Simulation summary

- α-cristobalite SiO₂(101) with 4.9 Q3 silanols (single Si-OH) per nm², reaction O-H* + VCl4 → O-VCl3* + HCl (first ligand exchange), slab model with a 1.63 nm² lateral cell: transition-state theory on r2SCAN+rVV10 (remark: this method missed its lab check on barriers) log10 of the rate of crossing the barrier in s⁻¹ (from the gas at 1 Torr, per free site, 100 °C) 0.6, log10 of the rate of crossing the barrier in s⁻¹ (from the gas at 1 Torr, per free site, 200 °C) 0.4, log10 of the rate of crossing the barrier in s⁻¹ (from the gas at 1 Torr, per free site, 300 °C) 0.4, log10 of the rate of crossing the barrier in s⁻¹ (from the gas at 1 Torr, per free site, 400 °C) 0.3, log10 of the rate constant of crossing the barrier in s⁻¹ (from the adsorbed state, 100 °C) 5.3, log10 of the rate constant of crossing the barrier in s⁻¹ (from the adsorbed state, 200 °C) 6.8
- H-covered Ge(110), reaction GeH3SiH3(g) + H* → GeH3* + SiH4(g) (exchange with a surface group; the molecule's Ge atom gives one of its own H atoms to the leaving group, and takes the surface's) at a surface Ge atom, 1.36 nm² cell: transition-state theory on rev-vdW-DF2//r2SCAN+rVV10 (remark: not checked against measurements) log10 of the rate of crossing the barrier in s⁻¹ (from the gas at 1 Torr, per free site, 300 °C) -7.5, log10 of the rate of crossing the barrier in s⁻¹ (from the gas at 1 Torr, per free site, 400 °C) -6.0, log10 of the rate of crossing the barrier in s⁻¹ (from the gas at 1 Torr, per free site, 500 °C) -4.8, log10 of the rate constant of crossing the barrier in s⁻¹ (from the adsorbed state, 300 °C) 1.3, log10 of the rate constant of crossing the barrier in s⁻¹ (from the adsorbed state, 400 °C) 3.0, log10 of the rate constant of crossing the barrier in s⁻¹ (from the adsorbed state, 500 °C) 4.3
- β-Si3N4(10-10) with 4.5 NH2 and 4.5 NH per nm², etch step (*N)SiF3 + HF(g) → *NH + SiF4(g) (HF breaking the last Si-N back bond; once the site has reacted with 2 HF; the site also has a dative bond to *NH2), 1.32 nm² cell: transition-state theory on RPBE//r2SCAN+rVV10 (remark: r2SCAN+rVV10 missed its lab check on barriers) log10 of the rate of crossing the barrier in s⁻¹ (from the gas at 1 Torr, per free site, 250 °C) -5.9, log10 of the rate of crossing the barrier in s⁻¹ (from the gas at 1 Torr, per free site, 600 °C) -2.7, log10 of the rate constant of crossing the barrier in s⁻¹ (from the adsorbed state, 25 °C) -9.2, log10 of the rate constant of crossing the barrier in s⁻¹ (from the adsorbed state, 250 °C) 0.0, log10 of the rate constant of crossing the barrier in s⁻¹ (from the adsorbed state, 600 °C) 5.0
- Si(100)-(2×1):I with one I per dimer atom, etch step (*Si)2(*SiI)SiI + HF(g) → (*Si)2(*SiI)SiF + HI(g) (HF replacing I), simulation box with 1.18 nm² in-plane area: transition-state theory on RPBE//r2SCAN+rVV10 (remark: r2SCAN+rVV10 missed its lab check on barriers; includes the strain of a crowded layer) log10 of the rate of crossing the barrier in s⁻¹ (from the gas at 1 Torr, per free site, 25 °C) -18.3, log10 of the rate of crossing the barrier in s⁻¹ (from the gas at 1 Torr, per free site, 250 °C) -9.2, log10 of the rate of crossing the barrier in s⁻¹ (from the gas at 1 Torr, per free site, 600 °C) -4.3